We ran LAK on r2SCAN geometries on a Zn atom (bonded to 4 O; 2.73 Å from the defect) at interstitial H (charge +1; as a hydroxyl; nearest metals Zn at 2.4 Å, Zn at 2.4 Å, Zn at 2.5 Å, Zn at 2.5 Å and Zn at 2.7 Å) in non-crystalline Ga-Zn oxide of metal composition Ga:Zn = 1:5 (remark: such values missed their lab check; a learned potential made the glass) and found that its ⁶⁷Zn quadrupole coupling constant (C_Q) is 25.5 MHz.

We ran HSE06 on r2SCAN geometries on a Zn atom (bonded to 4 O; 2.87 Å from the defect) at an O vacancy (charge +2; the missing O was bonded to 1 Ga and 2 Zn; nearest metals Zn at 2.1 Å, Ga at 2.1 Å, Zn at 2.9 Å, In at 2.9 Å and Ga at 3.1 Å) in amorphous InGaZnO$_{4}$ quenched at 3 K/ps (remark: such values missed their lab check; a learned potential made the glass; includes a lasting rearrangement of the glass) and found that its ⁶⁷Zn quadrupole coupling constant (C_Q) is 33.1 MHz.

We ran HSE06 on r2SCAN geometries on a Zn atom (bonded to 4 O; 3.86 Å from the defect) at interstitial H (charge -1; as H on metal; nearest metals Ga at 1.5 Å, Ga at 3.3 Å, Zn at 3.3 Å, Ga at 3.3 Å and Ga at 3.4 Å) in amorphous Ga-Zn oxide (Ga:Zn = 2:1) (remark: such values missed their lab check; a learned potential made the glass; usually not the lowest form at this charge; includes a lasting rearrangement of the glass) and found that its ⁶⁷Zn quadrupole coupling constant (C_Q) is -9.4 MHz.

We ran HSE06 on r2SCAN geometries on a Zn atom (bonded to 4 O; 3.98 Å from the defect) at an O vacancy holding one H (charge -1; as H on metal; the missing O was bonded to 1 Ga and 3 Zn; nearest metals Zn at 1.9 Å, Zn at 2.0 Å, Ga at 2.1 Å, Zn at 2.7 Å and Ga at 2.8 Å) in amorphous phase of In-Ga-Zn-O with 1:3:6 cation stoichiometry (remark: such values missed their lab check; a learned potential made the glass; metals trap two of the electrons, and in HSE06 such forms are almost never as stable as charge +1) and found that its ⁶⁷Zn quadrupole coupling constant (C_Q) is -15.7 MHz.

When a Zn atom (bonded to 4 O; 3.83 Å from the defect) at interstitial H (charge -1; as H on metal; nearest metals In at 2.0 Å, In at 2.1 Å, In at 2.8 Å, In at 3.0 Å and Zn at 3.0 Å) in non-crystalline In-Zn oxide of metal composition In:Zn = 2:1 is calculated with HSE06 on r2SCAN geometries (remark: such values missed their lab check; a learned potential made the glass; usually not the lowest form at this charge; includes a lasting rearrangement of the glass), the ⁶⁷Zn quadrupole coupling constant (C_Q) is 23.7 MHz.

When a Zn atom (bonded to 4 O; 3.47 Å from the defect) at an O vacancy with two H 4.3 Å away (charge 0; as two H on metals; the missing O was bonded to 4 In; the metals nearest to the vacant site are In at 2.2 Å, In at 2.7 Å, In at 2.7 Å, In at 2.9 Å and Zn at 3.0 Å) in amorphous In-Zn oxide (In:Zn = 1:2) is calculated with r²SCAN (remark: such values missed their lab check; a learned potential made the glass; includes a lasting rearrangement of the glass), the ⁶⁷Zn quadrupole coupling constant (C_Q) is 24.4 MHz and the quadrupolar asymmetry is 0.72.

We ran LAK on r2SCAN geometries on a Zn atom (bonded to 4 O; 2.52 Å from the defect) at interstitial H (charge -1; as a hydroxyl; nearest metals Ga at 2.4 Å, Zn at 2.4 Å, Zn at 2.5 Å, Zn at 2.6 Å and Zn at 2.7 Å) in non-crystalline Ga-Zn oxide of metal composition Ga:Zn = 1:2 (remark: such values missed their lab check; a learned potential made the glass; metals trap two of the electrons, and in HSE06 such forms are almost never as stable as charge +1) and found that its ⁶⁷Zn quadrupole coupling constant (C_Q) is 18.9 MHz.

When a Zn atom (bonded to 4 O; 3.68 Å from the defect) at an O vacancy (charge +2; the missing O was bonded to 2 Ga and 1 Zn; nearest metals Ga at 1.8 Å, Zn at 2.5 Å, Ga at 2.6 Å, Ga at 2.7 Å and Ga at 3.4 Å) in non-crystalline Ga-Zn oxide of metal composition Ga:Zn = 1:1 is calculated with r²SCAN (remark: such values missed their lab check; a learned potential made the glass; includes a lasting rearrangement of the glass), the ⁶⁷Zn quadrupole coupling constant (C_Q) is -14.3 MHz and the quadrupolar asymmetry is 0.64.

When a Zn atom (bonded to 4 O; 3.47 Å from the defect) at interstitial H (charge -1; as H on metal; nearest metals Zn at 1.7 Å, Zn at 1.7 Å, Zn at 2.9 Å, Zn at 3.1 Å and Zn at 3.2 Å) in amorphous In-Zn oxide (In:Zn = 1:5) is calculated with HSE06 on r2SCAN geometries (remark: such values missed their lab check; a learned potential made the glass; usually not the lowest form at this charge; the sign means little, as η is near 1), the ⁶⁷Zn quadrupole coupling constant (C_Q) is -17.6 MHz.

We ran HSE06 on r2SCAN geometries on a Zn atom (neighbours O at 1.91, 1.98 and 2.06 Å; H at 1.65 Å; nearest metal Zn at 2.69 Å; 1.65 Å from the defect) at an O vacancy holding one H (charge +1; as H on metal; the missing O was bonded to 1 In and 3 Zn; nearest metals Zn at 2.0 Å, Zn at 2.1 Å, In at 2.4 Å, Zn at 2.8 Å and Zn at 3.4 Å) in non-crystalline In-Zn oxide of metal composition In:Zn = 1:3 (remark: such values missed their lab check; a learned potential made the glass) and found that its ⁶⁷Zn quadrupole coupling constant (C_Q) is 14.9 MHz and its quadrupolar asymmetry is 0.60.